Computed values

When MoP [P-6m2] (+0.8% uniaxial strain along [0001]) is calculated with r2SCAN, the resistivity from phonons at 300 K (in the basal plane) is 12.72 μΩ cm, the resistivity from phonons at 300 K (along c) is 9.281 μΩ cm, the electron-phonon coupling constant λ is 0.283 and the electrons' mean free path at 300 K is 10.56 nm.
We ran PBEsol on Nb2InC MAX phase [P63/mmc] and found that its resistivity from phonons at 300 K (in the basal plane) is 17.57 μΩ cm, its resistivity from phonons at 300 K (along c) is 33.30 μΩ cm, its electron-phonon coupling constant λ is 0.330 and its electrons' mean free path at 300 K is 7.469 nm.
When TiAl3 (I4/mmm) is measured, the resistivity is 20 μΩ cm (film, approximate value). We ran r2SCAN on D022 titanium trialuminide and found that its resistivity from phonons at 300 K (in the basal plane) is 9.233 μΩ cm, its electron-phonon coupling constant λ is 0.169 and its electrons' mean free path at 300 K is 16.05 nm.
When CNNbW [#156] is calculated with PBEsol (remark: doubtful), the resistivity from phonons at 300 K (in the basal plane) is 20.68 μΩ cm, the resistivity from phonons at 300 K (along c) is 29.42 μΩ cm, the electron-phonon coupling constant λ is 0.112 and the electrons' mean free path at 300 K is 20.54 nm.
When Ag2Sc [#139] is calculated with PBEsol, the resistivity from phonons at 300 K (in the basal plane) is 8.820 μΩ cm, the resistivity from phonons at 300 K (along c) is 9.587 μΩ cm, the electron-phonon coupling constant λ is 0.137 and the electrons' mean free path at 300 K is 18.96 nm.
We ran r2SCAN on D022 niobium trialuminide (at 5 GPa) (remark: doubtful) and found that its resistivity from phonons at 300 K (in the basal plane) is 18.77 μΩ cm, its resistivity from phonons at 300 K (along c) is 17.47 μΩ cm, its electron-phonon coupling constant λ is 0.061 and its electrons' mean free path at 300 K is 56.77 nm.
When C2TiW [#115] is calculated with PBEsol, the resistivity from phonons at 300 K (in the basal plane) is 22.52 μΩ cm, the resistivity from phonons at 300 K (along c) is 39.45 μΩ cm, the electron-phonon coupling constant λ is 0.584 and the electrons' mean free path at 300 K is 4.611 nm.
In the lab, unstrained Mg (P63/mmc) shows an electron–phonon coupling constant of 0.35 (empirical, from tunnelling, Tc and specific heat). In the lab, unstrained Mg (hcp, P63/mmc) shows a resistivity of 3.85 μΩ cm (single crystal, along c, 293 K). In the lab, unstrained Mg (hexagonal, P63/mmc) shows a resistivity of 4.5 μΩ cm (single crystal, in the basal plane, 298 K). When hcp magnesium [#194] (-3% (0001) biaxial strain) is calculated with r2SCAN, the resistivity from phonons at 300 K (in the basal plane) is 4.513 μΩ cm, the resistivity from phonons at 300 K (along c) is 3.025 μΩ cm, the electron-phonon coupling constant λ is 0.214 and the electrons' mean free path at 300 K is 29.21 nm.